Calculated properties

We ran r2SCAN+rVV10 on ZnAlAsS (R3m) and found that its bulk elastic modulus is 77 GPa.

We ran r2SCAN+rVV10 on SbSe (No. 164) and found that its bulk elastic modulus is 34 GPa.

When ZrTiB4 (No. 191) is calculated with r2SCAN+rVV10, the bulk elastic modulus is 253 GPa.

We ran r²SCAN on Y12Cu5Sb (No. 71) and found that its bulk elastic modulus is 56 GPa.